According to r2SCAN meta-GGA, Cl substituting for Si at the coincidence interface of B20 CoSi(001) with TiN(001) (one solute atom per 0.77 nm², matched at 4:9 surface cells, rotated by 0°, TiN strained by -2.4% and -2.4%) (remark: not checked against measurements; an idealized interface, with no sites tried inside the TiN; r2SCAN probably overstates its magnetism; the host has moments that may be an artifact; the interface was relaxed in a higher electronic state) has a free-surface segregation energy from a substitutional site in bulk CoSi (negative if bound) (solute on the TiN fracture surface) of -5.23 eV.